Compound  Method  Remark  ΔE_diss(0 K) [eV]
gas-phase dissociation YCl2(OtBu)⁺ → YCl2 + OtBu⁺ (rearranged)  ωB97M-V//ωB97X-D3(BJ)  not checked against measurements  1.71